First-principles data

transition-state theory on optB88-vdW//r2SCAN+rVV10 predicts that MoCl5 adsorbed on a full inhibitor layer of 3-hexyne (bound by hexyne → C6H9* + ½ H2; 3.2 per nm²), less one molecule per cell, on bare Ru(0001) (1.57 nm² cell, gas at 10 Pa) (remark: not checked against measurements; with estimated vibrations) has a log10 θ_mol,eq (fractional, non-reactive) at 400 °C of 0.0.